Calculated properties

Pb3ZnSSe3 (Cm) | SG4 | volume: 26.6 Å³/atom
HgZnSe2 (Cm), -0.75% uniaxial strain along [11-20] | DFT-HSE06 | volume: 26.2 Å³/atom
BaRu2SiP (I4mm) | CHGNet 0.3.0 (machine-learned potential) | volume: 20.9 Å³/atom
PtPd$_{3}$Fe$_{4}$ (No. 139) | DFT-PBEsol | volume: 13.2 Å³/atom